DFT results

Task: estimate the M06-2X result for beta-caesium tin bromide (biaxial ε_∥ = +3%, (001) plane).
Answer: calculated lowest direct band-gap energy E_dir 3.343 eV

Task: estimate the HSE06 result for the magnesium tin nitride MgSn3N (Pm-3m, cubic) (remark: doubtful: it includes the strain energy of another functional's geometry).
Answer: E_form 0.6 eV per atom

Task: estimate the GGA-PBEsol result for HfTa2SiC4 (P3m1, trigonal).
Answer: E_form 0.0 eV per atom

Task: estimate the r²SCAN-L result for the magnesium cadmium boride MgCdB4 (Fmmm, orthorhombic) (remark: doubtful: it includes the strain energy of another functional's geometry).
Answer: energy relative to the Pmmm ordering -3.935 meV/atom

Q: What does BEEF-vdW give for Sc3Hf2ZrRu3Ir3 (Imm2, orthorhombic) (biaxial ε_∥ = -0.75%, (010) plane)?
A: The near-Fermi-level density of states (DOS, window half-width ≈ 0.4 eV) is 0.339 states/eV per atom.

Q: What does MVS give for the mercury thallium lead bromide HgTl2PbBr4 (C2/m, monoclinic) (biaxial ε_∥ = -1%, (100) plane)?
A: The direction-averaged hole mass m_h (harmonic mean) is 0.458 m_e.

Q: What does HSE06 give for the strontium calcium tin sulfide Sr4CaSnS6 (C2/m, monoclinic)?
A: The calculated band-gap energy is 2.9 eV.

Q: What does MACE-MPA-0 (machine-learned potential) give for Cd2HgS2Te (Imm2, orthorhombic) (remark: without LO-TO splitting)?
A: The ω_max(Γ) is 244 1/cm.

Task: estimate the HLE16 result for beta-trilithium nitride (shear strain of +4.5% between the [11-20] and [1-100] directions).
Answer: direction-averaged hole mass m_h (harmonic mean) 1.186 m_e

Task: estimate the r²SCAN result for the Y-Ir-Pb compound Y4Ir7Pb6 (Im-3m, cubic) (ε_[001] = +0.5%, uniaxial).
Answer: atomic volume 21 A^3/atom

Q: What does PET-MAD-S 1.6 (machine-learned potential) give for CdHfN2 (I41/amd)?
A: The elastic constant C44 is 103.1 GPa, the VRH Poisson's ratio is 0.283, the longitudinal acoustic velocity (polycrystalline average) is 5.439 km/s, the transverse sound velocity v_t of the polycrystalline aggregate is 2.990 km/s and the Debye temperature (elastic) is 426.4 K.

Task: estimate the GW (G₀W₀@PBE) result for SnGe4Si7 (Cm, monoclinic) (biaxial ε_∥ = -1%, (010) plane) (remark: doubtful).
Answer: calculated lowest direct band-gap energy E_dir 0.655 eV

Q: What does GGA-PBEsol give for Hf2TiPd2Ni2Sb4 (Pm, monoclinic) (under 8 GPa)?
A: The atomic volume is 18 A^3/atom.

Task: estimate the GGA-PBEsol result for the mercury thallium aluminum chloride Hg2TlAlCl4 (Cm, monoclinic).
Answer: atomic volume 31 A^3/atom

Task: estimate the r²SCAN result for the indium gold bismuth antimonide In2Au4BiSb (Amm2, orthorhombic) (ε_[010] = -1.6%, uniaxial).
Answer: longest In bond length in the first coordination shell 3.209 Å and strain averaged over the two transverse directions 0.599 %

Q: What does evGW0@PBEsol give for Ge2SiN4 (I-42d, tetragonal) (ε_[001] = -1%, uniaxial)?
A: The calculated lowest direct band-gap energy E_dir is 4.645 eV and the optical transition energy (median) is 10.98 eV.